CH4O2N2 (P212121)
functional: r2SCAN+rVV10
effective mass of electrons along the crystallographic a axis: 1.6 mₑ
me*[010]: 3.5 mₑ
effective mass of electrons along the crystallographic c axis: 3.8 mₑ

C2H5BrN6PbS (P21/c)
functional: r2SCAN+rVV10
me* at 19° from the ab-plane normal: 2.1 mₑ
me*[010]: 2.4 mₑ
electron effective mass along a direction 19° from [100]: 5.0 mₑ

AcBaO2Br (I4mm)
functional: r2SCAN+rVV10
mn* parallel to the (001) plane: 0.36 mₑ
effective mass of electrons along the crystallographic c axis: 1.4 mₑ

CdLiF3 (P6322)
functional: DFT-r2SCAN
mn* parallel to the (001) plane: 0.54 mₑ
effective mass of electrons along the crystallographic c axis: 0.59 mₑ

MgSr2Se3 (Pnma)
functional: r2SCAN+rVV10
me*[010]: 0.32 mₑ
effective mass of electrons along the crystallographic a axis: 0.50 mₑ
effective mass of electrons along the crystallographic c axis: 0.73 mₑ

ErPrS3 (P21/m)
functional: DFT-r2SCAN
me*[010]: 0.34 mₑ
electron effective mass along a direction 18° from [100]: 0.53 mₑ
me* at 18° from the ab-plane normal: 0.58 mₑ

CaGeCl4 (C2)
functional: r2SCAN+rVV10
me*[010]: 0.41 mₑ
effective electron mass at 16° to the c direction: 1.2 mₑ
electron eff. mass (16° off the (100) normal): 4.0 mₑ

GaAg2SbS4 (Pmn21)
functional: DFT-r2SCAN
effective mass of electrons along the crystallographic c axis: 0.34 mₑ
effective mass of electrons along the crystallographic a axis: 0.50 mₑ
me*[010]: 0.80 mₑ

PuBr3F (P1)
functional: r2SCAN+rVV10
electron effective mass at 14° from [110]: 34 mₑ

Ti2NpO6 (C2/m)
functional: DFT-r2SCAN
effective electron mass at 4° to the c direction: 5.6 mₑ
me*[010]: 50 mₑ

Ag2NaCsSe2 (P-3m1)
functional: r2SCAN+rVV10
mn* parallel to the (001) plane: 0.091 mₑ
effective mass of electrons along the crystallographic c axis: 0.29 mₑ

NiS2C2N2 (C2/m)
functional: r2SCAN+rVV10
me*[010]: 1.3 mₑ
electron eff. mass (2° off the (100) normal): 13 mₑ
effective electron mass at 2° to the c direction: 44 mₑ

K3NbO8 (I-42m)
functional: DFT-r2SCAN
mn* parallel to the (001) plane: 2.7 mₑ
effective mass of electrons along the crystallographic c axis: 5.5 mₑ

SnTiCs2O4 (Pmmn)
functional: DFT-r2SCAN
effective mass of electrons along the crystallographic a axis: 0.89 mₑ
me*[010]: 0.90 mₑ
effective mass of electrons along the crystallographic c axis: 2.0 mₑ

UPaO5 (C2/c)
functional: DFT-r2SCAN
me*[010]: 1.1 mₑ
effective mass of electrons along the crystallographic c axis: 1.3 mₑ

Bi6HfO8(PO4)2 (C2)
functional: DFT-r2SCAN
me* at 5° from the ab-plane normal: 0.40 mₑ
me*[010]: 0.42 mₑ
electron effective mass along a direction 5° from [100]: 3.0 mₑ

FeAg2RbF8 (P-1)
functional: r2SCAN+U
electron effective mass along [1−10]: 1.1 mₑ
electron effective mass along [110]: 24 mₑ

V2YTlO8 (I-4m2)
functional: DFT-r2SCAN
mn* parallel to the (001) plane: 2.1 mₑ
effective mass of electrons along the crystallographic c axis: 0.91 mₑ

Fe3O4 (P2/m)
functional: r2SCAN+U
me*[010]: 1.5 mₑ
effective electron mass at 20° to the c direction: 9.3 mₑ
electron eff. mass (20° off the (100) normal): 21 mₑ

VKP2S7 (C2)
functional: DFT-r2SCAN
effective mass of electrons along the crystallographic a axis: 4.2 mₑ
me*[010]: 16 mₑ

Gd2O2CN2 (P63/mmc)
functional: DFT-r2SCAN
mn* parallel to the (001) plane: 4.5 mₑ
effective mass of electrons along the crystallographic c axis: 18 mₑ

Na2KRbSe2 (P4mm)
functional: r2SCAN+rVV10
mn* parallel to the (001) plane: 0.28 mₑ
effective mass of electrons along the crystallographic c axis: 0.27 mₑ

Bi6MgO20As4 (P-1)
functional: DFT-r2SCAN
electron effective mass at 16° from [10−1]: 0.65 mₑ
electron effective mass at 2° from [101]: 1.5 mₑ
effective mass of electrons (4° from the normal to the a–c plane): 4.0 mₑ

MgPuO4 (P21/c)
functional: DFT-r2SCAN
me*[010]: 2.2 mₑ
effective mass of electrons along the crystallographic c axis: 3.1 mₑ